Simulation summary

crystal	symmetry	theory	result
LaAs3	C2/m	r2SCAN	distance between nearest arsenic atoms 2.50 Å; dNN(La–As) 3.10 Å
InLiRbF5	C2/c	r2SCAN	splitting of the top two valence bands 0.00 eV
GaAu3Ag7	P3m1	r2SCAN	dNN(Au–Ga) 2.73 Å; distance between nearest silver atoms 2.84 Å; dNN(Ag–Au) 2.85 Å
NdLiGe2	Pnma	r2SCAN	enthalpy of formation -0.7 eV per atom
SrTi4N6	Cmcm	r2SCAN	me* along a 0.67 m0; conduction-band effective mass along c 2.6 m0; conduction-band effective mass along b 3.5 m0
LaZrIr2Al	I-4m2	r2SCAN	L* 75; a* -1; CIE 1976 b* coordinate 0.00; CIELAB chroma C* 1
Ag15Pd2Ba2	R-3m	r2SCAN	DOS at EF 0.31 per eV per atom
Sb2Te2Se	R3m	r2SCAN + SOC	energy separation of the spin-split valence bands 39 meV; k-linear spin-splitting coefficient of the valence band 1.4 eV Å; spin-splitting energy ΔE (CB) 110 meV; conduction-band spin-splitting coefficient α 3.0 eV Å